harmonic transition-state theory on RPBE//rev-vdW-DF2 run on MoO2Br2* dissociation to MoO2Br* + Br* on Br/Mo(321) with an initial coverage of 6.3 Br atoms/nm², surface cell area 1.11 nm² (remark: the saddle has no imaginary mode on a rigid slab; the layer rearranges into a higher form than its reference, and a lower one may exist; may be too fast, as any rise to the separated fragments isn't counted) finished: common logarithm of the reaction probability per surface collision from the gas phase at 300 °C, layer blocking not included = -3.0
harmonic transition-state theory on optB88-vdW//rev-vdW-DF2 run on reaction Ru(EtCp)(dmpd)* → Ru(CH3C(CH2)CHC(CH2)CH2)(EtCp)* + H* on Ru(10-15) precovered with 5.9 CO per nm², 1.69 nm² cell, dmpd: 2,4-dimethylpentadienyl (remark: the same calculation in rev-vdW-DF2 missed its lab check on clean surfaces' barriers; any barrier to entering the layer is left out; may be too fast, as any rise to the separated fragments isn't counted) finished: common logarithm of the reaction probability per surface collision from the gas phase at 300 °C, layer blocking not included = 0.0
harmonic transition-state theory on RPBE//rev-vdW-DF2 run on dissociation of adsorbed SiCl4 into adsorbed SiCl3 and adsorbed Cl on the Si-terminated (10-12) surface of TaSi2 precovered with 7.9 Cl per nm², surface cell area 1.53 nm² (remark: the layer has a lower arrangement that the search missed; the barrier may be too high, as the path starts above the reactants' lowest state; the surface itself rearranges; counts from the reactant's rearranged layer; the top may be too high, as its layer is in a higher form than the reactant's; may include a further rebuilding of the surface; DFT didn't follow the whole path; may be too fast, as any rise to the separated fragments isn't counted) finished: common logarithm of the reaction probability per surface collision from the gas phase at 300 °C, layer blocking not included = -34.4
harmonic transition-state theory on optB88-vdW//rev-vdW-DF2 run on reaction Al(N(CH3)2)3* → Al(N(CH3)2)2* + N(CH3)2* on Al-terminated θ-CuAl2(001) precovered with 2.2 Me-amd per nm², 1.83 nm² cell, Me-amd: N,N'-dimethylacetamidinate (remark: the same calculation in rev-vdW-DF2 missed its lab check on clean surfaces' barriers; the layer has a lower arrangement that the search missed; the layer rearranges into a higher form than its reference, and a lower one may exist; any barrier to entering the layer is left out; may be too fast, as any rise to the separated fragments isn't counted) finished: common logarithm of the reaction probability per surface collision from the gas phase at 300 °C, layer blocking not included = 0.0
harmonic transition-state theory on RPBE//rev-vdW-DF2 run on the reaction NbCl5* → NbCl4* + Cl* on Si-terminated NbSi2(10-12) precovered with 7.8 Cl per nm², 1.53 nm² cell (remark: the layer has a lower arrangement that the search missed; the saddle has no imaginary mode on a rigid slab; the surface itself rearranges; the layer rearranges into a higher form than its reference, and a lower one may exist; may be too fast, as any rise to the separated fragments isn't counted) finished: common logarithm of the reaction probability per surface collision from the gas phase at 300 °C, layer blocking not included = -53.0
harmonic transition-state theory on RPBE//rev-vdW-DF2 run on the reaction Mo(PF3)6* → Mo(PF3)5* + PF3* on Si-terminated tetragonal MoSi2(112) precovered with 3.6 I per nm², 1.65 nm² cell (remark: the surface itself rearranges; only an estimate, as no saddle converged; may be too fast, as any rise to the separated fragments isn't counted) finished: common logarithm of the reaction probability per surface collision from the gas phase at 300 °C, layer blocking not included = -56.9
harmonic transition-state theory on rev-vdW-DF2 run on the reaction SiH2I2* → SiH2I* + I* on Si-terminated Mo3Si(110) precovered with 3.0 CO per nm², 1.35 nm² cell (remark: this method missed its lab check on clean surfaces' barriers) finished: common logarithm of the reaction probability per surface collision from the gas phase at 300 °C, layer blocking not included = 0.0
harmonic transition-state theory on RPBE//rev-vdW-DF2 run on dissociation of adsorbed Rh(CH2CHCH2)(CO)2 into adsorbed Rh(CH2CHCH)(CO)2 and adsorbed H on the Si-terminated (011) surface of MnP-type RhSi (b < a < c setting) precovered with 7.6 Cl per nm², surface cell area 1.58 nm² (remark: the layer rearranges into a higher form than its reference, and a lower one may exist; the barrier may be too low, as DFT didn't follow the whole path; may be too fast, as any rise to the separated fragments isn't counted) finished: common logarithm of the reaction probability per surface collision from the gas phase at 300 °C, layer blocking not included = -31.0